Crystal	Case	Theory	Remark	Mean cation Bader charge in cation layer 1 (counted from the surface, mean of both faces) [e]	Mean cation Bader charge in cation layer 2 (counted from the surface, mean of both faces) [e]	Mean cation Bader charge in cation layer 3 (counted from the surface, mean of both faces) [e]	Mean cation Bader charge in cation layer 4 (counted from the surface, mean of both faces) [e]	Mean cation Bader charge in cation layer 5 (counted from the surface, mean of both faces) [e]	Mean cation Bader charge in cation layer 6 (counted from the surface, mean of both faces) [e]
isolated TiO2(110) slab of 13 cation layers cleaved from bulk anatase (I41/amd)	nothing adsorbed on either face	r2SCAN+rVV10	not checked against measurements	2.21	2.28	2.35	2.35	2.36	2.35